gaseous Cu(acac)(PMe3), name: (acetylacetonato)(trimethylphosphine)copper / G0W0@ωB97X-D3(BJ)//ωB97X-D3(BJ) (remark: not checked against measurements) / BE of occupied level 19 (levels counted from the highest, degeneracies grouped): 15.3 eV / BE of occupied level 20 (levels counted from the highest, degeneracies grouped): 15.3 eV / BE of occupied level 21 (levels counted from the highest, degeneracies grouped): 15.5 eV / BE of occupied level 22 (levels counted from the highest, degeneracies grouped): 15.8 eV / BE of occupied level 23 (levels counted from the highest, degeneracies grouped): 16.7 eV / BE of occupied level 24 (levels counted from the highest, degeneracies grouped): 18.3 eV
gaseous MoCl3(PMe3), name: trichloro(trimethylphosphine)molybdenum / G0W0@ωB97X-D3(BJ)//ωB97X-D3(BJ) (remark: not checked against measurements; a ground state's spin is unsure) / BE of occupied level 19 (levels counted from the highest, degeneracies grouped): 16.3 eV / BE of occupied level 20 (levels counted from the highest, degeneracies grouped): 18.9 eV / BE of occupied level 21 (levels counted from the highest, degeneracies grouped): 23.5 eV / BE of occupied level 22 (levels counted from the highest, degeneracies grouped): 23.6 eV / BE of occupied level 23 (levels counted from the highest, degeneracies grouped): 24.0 eV / BE of occupied level 24 (levels counted from the highest, degeneracies grouped): 25.5 eV
gaseous CoCp(NCMe), name: (acetonitrile)(cyclopentadienyl)cobalt / G0W0@ωB97X-D3(BJ)//ωB97X-D3(BJ) (remark: not checked against measurements; a ground state's spin is unsure) / BE of occupied level 19 (levels counted from the highest, degeneracies grouped): 13.5 eV / BE of occupied level 20 (levels counted from the highest, degeneracies grouped): 13.8 eV / BE of occupied level 21 (levels counted from the highest, degeneracies grouped): 13.9 eV / BE of occupied level 22 (levels counted from the highest, degeneracies grouped): 15.9 eV / BE of occupied level 23 (levels counted from the highest, degeneracies grouped): 16.0 eV / BE of occupied level 24 (levels counted from the highest, degeneracies grouped): 17.2 eV
gaseous dmap, name: 1-dimethylamino-2-propoxyl radical / G0W0@ωB97X-D3(BJ)//ωB97X-D3(BJ) (remark: not checked against measurements) / BE of occupied level 19 (levels counted from the highest, degeneracies grouped): 16.8 eV / BE of occupied level 20 (levels counted from the highest, degeneracies grouped): 18.9 eV / BE of occupied level 21 (levels counted from the highest, degeneracies grouped): 20.2 eV / BE of occupied level 22 (levels counted from the highest, degeneracies grouped): 23.0 eV / BE of occupied level 23 (levels counted from the highest, degeneracies grouped): 24.2 eV / BE of occupied level 24 (levels counted from the highest, degeneracies grouped): 28.8 eV
gaseous Ta(iPr)F4, name: tetrafluoro(isopropyl)tantalum / G0W0@ωB97X-D3(BJ)//ωB97X-D3(BJ) (remark: not checked against measurements) / BE of occupied level 19 (levels counted from the highest, degeneracies grouped): 35.9 eV / BE of occupied level 20 (levels counted from the highest, degeneracies grouped): 36.6 eV
gaseous Cr(C6H6)(CO)2, name: (benzene)dicarbonylchromium / G0W0@ωB97X-D3(BJ)//ωB97X-D3(BJ) (remark: not checked against measurements; a ground state's spin is unsure) / BE of occupied level 19 (levels counted from the highest, degeneracies grouped): 20.2 eV / BE of occupied level 20 (levels counted from the highest, degeneracies grouped): 24.2 eV / BE of occupied level 21 (levels counted from the highest, degeneracies grouped): 27.1 eV / BE of occupied level 22 (levels counted from the highest, degeneracies grouped): 33.7 eV